With r²SCAN, we obtain for an O atom (of a hydroxyl; neighbours Ga at 1.95 Å (which has 5 O), In at 2.09 Å (6 O), In at 2.49 Å (6 O); H at 0.971 Å; 0.97 Å from the defect) at interstitial H (charge +1; as a hydroxyl; nearest metals Ga at 2.5 Å, Ga at 2.6 Å, In at 2.7 Å, In at 3.0 Å and In at 3.0 Å) in a-In-Ga-O (cation ratio In:Ga = 1:1) (remark: such values missed their lab check; a learned potential made the glass) a quadrupole coupling C_Q of ¹⁷O of -6.72 MHz and a field-gradient asymmetry η of 0.64.
With HSE06 on r²SCAN geometries, we obtain for an O atom (bonded to 1 Ga and 2 Zn; 3.13 Å from the defect) at interstitial H (charge -1; as a hydroxyl; nearest metals Zn at 2.5 Å, Zn at 2.5 Å, Zn at 2.7 Å, Zn at 3.2 Å and Zn at 3.6 Å) in InGaZnO4 in a low-density amorphous state at 5.53 g/cm³ (remark: such values missed their lab check; a learned potential made the glass; it may ionize in a larger cell; metals trap two of the electrons, and in HSE06 such forms are almost never as stable as charge +1; includes a lasting rearrangement of the glass) a quadrupole coupling C_Q of ¹⁷O of 5.10 MHz.
Calculations on an O atom (bonded to 3 In and 1 Ga; 2.87 Å from the defect) at an O vacancy holding two H (charge 0; as two H on metals; the missing O was bonded to 4 In; nearest metals In at 1.9 Å, In at 2.4 Å, In at 2.6 Å, In at 3.5 Å and In at 3.6 Å) in amorphous In-Ga-Zn oxide (In:Ga:Zn = 2:1:1) with r²SCAN (remark: such values missed their lab check; a learned potential made the glass; includes a lasting rearrangement of the glass) yield a quadrupole coupling C_Q of ¹⁷O of 3.86 MHz and a field-gradient asymmetry η of 0.67.
Calculations on an O atom (neighbours Zn at 1.94 Å (which has 4 O), Zn at 1.97 Å (3 O), Zn at 2.07 Å (4 O), Zn at 2.17 Å (5 O); 2.73 Å from the defect) at an O vacancy (charge +2; the missing O was bonded to 1 In and 3 Zn; nearest metals Zn at 2.0 Å, Zn at 2.2 Å, In at 2.4 Å, Zn at 2.7 Å and Zn at 3.3 Å) in amorphous In-Zn oxide (In:Zn = 1:2) with LAK on r²SCAN geometries (remark: such values missed their lab check; a learned potential made the glass; includes a lasting rearrangement of the glass; the sign means little, as η is near 1) yield a quadrupole coupling C_Q of ¹⁷O of -2.47 MHz and a field-gradient asymmetry η of 0.84.
Calculations on an O atom (bonded to 2 In and 2 Zn; 2.69 Å from the defect) at an O vacancy holding one H (charge -1; as H on metal; the missing O was bonded to 4 In; nearest metals In at 1.9 Å, In at 2.1 Å, In at 2.3 Å, In at 2.6 Å and Zn at 3.1 Å) in a-In-Zn-O (cation ratio In:Zn = 1:1) with LAK on r²SCAN geometries (remark: such values missed their lab check; a learned potential made the glass; it may ionize in a larger cell; metals trap two of the electrons, and in HSE06 such forms are almost never as stable as charge +1) yield a quadrupole coupling C_Q of ¹⁷O of -3.06 MHz.
Calculations on an O atom (bonded to 2 Ga and 2 Zn at 1.86 to 2.11 Å) in a-Ga-Zn-O (cation ratio Ga:Zn = 2:1) (quenched sample no. 2, free of defects) with r²SCAN with semicore states (remark: such values missed their lab check; a learned potential made the glass) yield a quadrupole coupling C_Q of ¹⁷O of 3.52 MHz.
Calculations on an O atom (bonded to 2 In and 1 Zn; 2.87 Å from the defect) at interstitial H (charge -1; as a hydroxyl; nearest metals Ga at 2.5 Å, In at 2.7 Å, Ga at 2.8 Å, In at 3.0 Å and Zn at 3.1 Å) in amorphous In-Ga-Zn oxide (In:Ga:Zn = 1:1:2) with LAK on r²SCAN geometries (remark: such values missed their lab check; a learned potential made the glass; the structure isn't a minimum in HSE06; metals trap two of the electrons, and in HSE06 such forms are almost never as stable as charge +1; includes a lasting rearrangement of the glass) yield a quadrupole coupling C_Q of ¹⁷O of 5.26 MHz.
With LAK on r²SCAN geometries, we obtain for an O atom (bonded to 1 Ga and 3 Zn; 3.30 Å from the defect) at an O vacancy (charge +2; the missing O was bonded to 4 Zn; nearest metals Zn at 2.2 Å, Zn at 2.6 Å, Zn at 3.0 Å, Ga at 3.1 Å and Zn at 3.2 Å) in amorphous Ga-Zn oxide (Ga:Zn = 1:2) (remark: such values missed their lab check; a learned potential made the glass) a quadrupole coupling C_Q of ¹⁷O of -1.93 MHz.
With HSE06 on r²SCAN geometries, we obtain for an O atom (bonded to 1 Ga and 3 Zn at 1.91 to 2.23 Å) in amorphous In-Ga-Zn-O (In:Ga:Zn = 1:3:6) (quenched sample no. 2, free of defects) (remark: such values missed their lab check; a learned potential made the glass) a quadrupole coupling C_Q of ¹⁷O of 1.50 MHz.
With LAK on r²SCAN geometries, we obtain for an O atom (bonded to 4 Ga; 3.14 Å from the defect) at interstitial H (charge -1; as a hydroxyl; nearest metals Ga at 2.6 Å, Ga at 2.6 Å, Ga at 2.8 Å, Ga at 2.8 Å and Ga at 2.9 Å) in amorphous Ga2O3 (a-Ga2O3) (remark: such values missed their lab check; a learned potential made the glass; metals trap two of the electrons, and in HSE06 such forms are almost never as stable as charge +1) a quadrupole coupling C_Q of ¹⁷O of 2.63 MHz.
With r²SCAN, we obtain for an O atom (of a hydroxyl; neighbours In at 2.24 Å (which has 6 O), In at 2.28 Å (6 O), In at 2.36 Å (6 O); H at 0.974 Å; 0.97 Å from the defect) at interstitial H (charge +1; as a hydroxyl; nearest metals In at 2.5 Å, In at 2.6 Å, In at 2.7 Å, In at 2.9 Å and In at 3.1 Å) in amorphous In-Ga-Zn-O (In:Ga:Zn = 10:1:1) (remark: such values missed their lab check; a learned potential made the glass; includes a lasting rearrangement of the glass) a quadrupole coupling C_Q of ¹⁷O of -5.85 MHz and a field-gradient asymmetry η of 0.56.
With LAK on r²SCAN geometries, we obtain for an O atom (bonded to 1 In and 3 Zn; 3.33 Å from the defect) at an O vacancy holding one H (charge +1; as H on metal; the missing O was bonded to 3 In and 1 Zn; nearest metals Zn at 2.2 Å, In at 2.2 Å, In at 2.3 Å, In at 2.3 Å and Zn at 3.4 Å) in a-In-Zn-O (cation ratio In:Zn = 2:1) (remark: such values missed their lab check; a learned potential made the glass) a quadrupole coupling C_Q of ¹⁷O of -1.19 MHz.
Calculations on an O atom (bonded to 2 In and 2 Zn; 3.41 Å from the defect) at an O vacancy (charge +2; the missing O was bonded to 4 In; nearest metals In at 2.2 Å, In at 2.5 Å, In at 2.6 Å, In at 2.6 Å and Zn at 2.9 Å) in amorphous In-Zn oxide (In:Zn = 1:3) with HSE06 on r²SCAN geometries (remark: such values missed their lab check; a learned potential made the glass) yield a quadrupole coupling C_Q of ¹⁷O of -3.25 MHz.
With LAK on r²SCAN geometries, we obtain for an O atom (bonded to 2 In and 2 Ga at 1.87 to 2.28 Å) in a-In-Ga-O (cation ratio In:Ga = 1:2) (quenched sample no. 1, free of defects) (remark: such values missed their lab check; a learned potential made the glass) a quadrupole coupling C_Q of ¹⁷O of 2.40 MHz.
With HSE06 on r²SCAN geometries, we obtain for an O atom (bonded to 3 In and 1 Zn at 1.88 to 2.33 Å) in a-In-Zn-O (cation ratio In:Zn = 5:1) (quenched sample no. 1, free of defects) (remark: such values missed their lab check; a learned potential made the glass) a quadrupole coupling C_Q of ¹⁷O of 3.97 MHz.
Calculations on an O atom (bonded to 3 In at 2.06 to 2.11 Å) (the lower in coupling of 2 such) in a-In-Ga-O (cation ratio In:Ga = 3:1) (quenched sample no. 2, free of defects) with r²SCAN (remark: such values missed their lab check; a learned potential made the glass) yield a quadrupole coupling C_Q of ¹⁷O of 5.10 MHz and a field-gradient asymmetry η of 0.61.
With HSE06 on r²SCAN geometries, we obtain for an O atom (bonded to 1 Ga and 2 Zn at 1.85 to 1.91 Å) in a-Ga-Zn-O (cation ratio Ga:Zn = 1:5) (quenched sample no. 2, free of defects) (remark: such values missed their lab check; a learned potential made the glass) a quadrupole coupling C_Q of ¹⁷O of 5.40 MHz.
With r²SCAN, we obtain for an O atom (bonded to 2 In and 1 Ga; 3.24 Å from the defect) at an O vacancy holding one H (charge +1; as H on metal; the missing O was bonded to 2 In and 1 Ga; nearest metals Ga at 1.7 Å, In at 2.1 Å, In at 3.3 Å, In at 3.5 Å and Ga at 3.6 Å) in amorphous In-Ga-Zn oxide (In:Ga:Zn = 2:3:1) (remark: such values missed their lab check; a learned potential made the glass) a quadrupole coupling C_Q of ¹⁷O of 4.41 MHz and a field-gradient asymmetry η of 0.69.
Calculations on an O atom (bonded to 2 Ga and 1 Zn at 1.88 to 2.06 Å) in amorphous In-Ga-Zn-O (In:Ga:Zn = 4:2:3) (quenched sample no. 6, free of defects) with r²SCAN (remark: such values missed their lab check; a learned potential made the glass) yield a quadrupole coupling C_Q of ¹⁷O of 3.34 MHz and a field-gradient asymmetry η of 0.07.
With LAK on r²SCAN geometries, we obtain for an O atom (bonded to 3 Zn; 2.51 Å from the defect) at an O vacancy holding one H (charge -1; as H on metal; the missing O was bonded to 1 Ga and 3 Zn; nearest metals Ga at 1.5 Å, Zn at 1.7 Å, Zn at 1.8 Å, Zn at 2.0 Å and Ga at 3.3 Å) in amorphous Ga-Zn oxide (Ga:Zn = 1:1) (remark: such values missed their lab check; a learned potential made the glass; metals trap two of the electrons, and in HSE06 such forms are almost never as stable as charge +1) a quadrupole coupling C_Q of ¹⁷O of 3.82 MHz.
Calculations on an O atom (bonded to 4 In; 2.88 Å from the defect) at interstitial H (charge +1; as a hydroxyl; nearest metals In at 2.6 Å, In at 2.6 Å, In at 2.7 Å, In at 3.1 Å and In at 3.3 Å) in amorphous In2O3 (a-In2O3) with r²SCAN (remark: such values missed their lab check; a learned potential made the glass) yield a quadrupole coupling C_Q of ¹⁷O of -1.22 MHz and a field-gradient asymmetry η of 0.40.
Calculations on an O atom (bonded to 1 In, 1 Ga and 1 Zn at 1.81 to 2.09 Å) in amorphous In-Ga-Zn-O (In:Ga:Zn = 3:1:2) (quenched sample no. 6, free of defects) with r²SCAN (remark: such values missed their lab check; a learned potential made the glass) yield a quadrupole coupling C_Q of ¹⁷O of 4.80 MHz and a field-gradient asymmetry η of 0.77.
Calculations on an O atom (bonded to 2 In and 2 Zn at 2.05 to 2.15 Å) in amorphous In-Ga-Zn-O (In:Ga:Zn = 4:1:1) (quenched sample no. 2, free of defects) with r²SCAN with semicore states (remark: such values missed their lab check; a learned potential made the glass) yield a quadrupole coupling C_Q of ¹⁷O of -1.29 MHz.
Calculations on an O atom (bonded to 2 In and 1 Zn; 3.06 Å from the defect) at interstitial H (charge +1; as a hydroxyl; nearest metals Ga at 2.4 Å, Zn at 2.6 Å, In at 2.7 Å, Ga at 2.8 Å and In at 2.9 Å) in amorphous In-Ga-Zn-O (In:Ga:Zn = 2:2:1) with r²SCAN (remark: such values missed their lab check; a learned potential made the glass) yield a quadrupole coupling C_Q of ¹⁷O of 3.29 MHz and a field-gradient asymmetry η of 0.75.